Calculated properties

We ran LDA (VWN) on Al1 Ba1 Ca1 O6 Ru1 (F-43m) (remark: not the ground state; doubtful: it includes the strain energy of another functional's geometry) and found that its ΔH_mix relative to Ba2RuAlO6 (Fm-3m) and Ca2RuAlO6 (Fm-3m) is 23.67 meV atom⁻¹.